Computed values

- the transition state for diffusion of Si into the Al/Sc-terminated Al3Sc(111) surface, 1.1 Si atoms/nm², between its most stable site on the surface and that up to 2.15 Å deep: rev-vdW-DF2 (remark: the saddle leads to a state with a displaced host atom) lower transverse-mode frequency of silicon in the rigid-lattice approximation 197 cm-1, Si vibrational frequency (higher of two transverse modes, frozen lattice) 303 cm-1